First-principles data

Q: What does DFT-HSE06 give for orthorhombic RbCu2I3 in Pnma, No. 62?
A: The calculated band gap is 3.51 eV.